First-principles data

InBNSb (R3m) by PET-OMat-S (machine-learned potential) → lowest Γ-point phonon frequency excluding acoustic modes (imaginary reported as negative) 80.25 1/cm